| Compound | Symmetry | Method | Remark | Highest Γ-point phonon frequency [1/cm] |
|---|---|---|---|---|
| Ir7Co | Fm-3m | HSE06 hybrid DFT | without LO-TO splitting | 224 |